First-principles data

## the aqueous cleavage of the Si-Si bond of Si(OH)3-SiH3 (a cluster model of silicon) by HF2⁻, 1 further explicit water, etchant at 1 mol/L, associative path
ωB97M-V/SMD//B3LYP-D4 results
remark: this method missed its lab check; with so few waters the separated reactants lie too high, so the etchant seems too reactive
electronic energy of the reactant complex relative to the separated reactants: -48.1 kJ/mol
electronic energy of the first transition state relative to the separated reactants (Si-F forms): -21.7 kJ/mol
electronic energy of the intermediate relative to the separated reactants (adduct): -43.8 kJ/mol
electronic energy of the second transition state relative to the separated reactants (Si-Si breaks and 3 H transfers): -1.8 kJ/mol
electronic energy of the product complex relative to the separated reactants: -163.2 kJ/mol